Ru(0001)-(2×2) with 0.25 ML of O in hcp sites, surface Ru atom (bonded to H, O and 9 Ru, and to C of the adsorbate; 1.0 Å below the adsorbate-free surface's top heavy atom) beside the adsorbed product of the step Pt(MeCp)Me3 → C9H15Pt* + H* (Pt(MeCp)Me3 dissociates at a C-H bond of the ring's methyl), surface coverage 0.99 nm⁻² | PBEsol ΔSCF on r2SCAN+rVV10 geometries (remark: its lab check passed, but had no case like this; the product may have lower forms) | E_B(Ru 3d5/2) (E_F = 0, calibrated to one experimental line) 280.09 eV | ΔBE(Ru 3d5/2) vs. the substrate peak 0.10 eV
bare RuAl(110) surface, surface Ru atom (bonded to 6 Al and 4 Ru, and to Cl of the adsorbate; 0.1 Å above the adsorbate-free surface's top heavy atom; one of 2 alike) beside intact adsorbed SiMe2Cl2, surface coverage 1.00 nm⁻² | RPBE ΔSCF on r2SCAN+rVV10 geometries (remark: its lab check passed, but had no case like this; its calibration, in a metal, may not carry over; at best metastable, as a reacted form is lower) | E_B(Ru 3d5/2) (E_F = 0, calibrated to one experimental line) 278.69 eV